Al₂Ga₄InAs₇ (R3m, No. 160); r2SCAN meta-GGA; cell volume per atom 23.6 Å3/atom
NiPtTi₂Ge₂ (R3m, No. 160); SCAN; cell volume per atom 15.9 Å3/atom
CdPb₆S₇ (I4/mmm, No. 139); GW (G0W0 from r2SCAN); calculated lowest direct bandgap 1.159 eV
AgScKFrCl₆ (F4̄3m, No. 216); RS-DDH; calculated band gap 6.13 eV
Cu₅Ta (P6̄2m, No. 189), under uniaxial strain of +3% in the [0001] direction; GGA-PBEsol; cell volume per atom 12.7 Å3/atom
InGaB4As6 (Cm), -3% uniaxial strain along [001], other dimensions held; GGA-PBEsol; calculated lowest direct bandgap 0.399 eV
Ni₂CeP₂ (I4/mmm, No. 139); GGA-PBEsol; cell volume per atom 14.1 Å3/atom
Mg₃Pb₂S₄Se (R3m, No. 160); r2SCAN meta-GGA; directional harmonic mean hole mass ⟨1/m_h*⟩⁻¹ 2.276 m₀
TaTi5Pt2 (P-4m2), on the lattice of TaTi5Fe2; r2SCAN meta-GGA; elastic stiffness constant C33 381.6 GPa; elastic stiffness constant C44 81.34 GPa; polycrystalline Poisson's ratio ν (Hill average) 0.329; longitudinal wave velocity of the polycrystalline aggregate 5.716 km/s; transverse elastic wave velocity in the polycrystal 2.886 km/s; Debye temperature from elastic constants 391.4 K
Cs₂GeF₆ (Fm3̄m, No. 225); HSE06@PBE; calculated lowest direct bandgap 8.642 eV
NaLuTe2 (P63/mmc); BEEF-vdW; enthalpy of formation -1.24 eV per atom
GaAl (R3̄m, No. 166), under biaxial strain of -1% in the (0001) plane; r2SCAN meta-GGA (remark: doubtful: the k-mesh, or the interpolation on it, may be too coarse); E_strain 1.630 meV per atom; half-trace of the in-plane stress tensor (compression negative) -1.560 GPa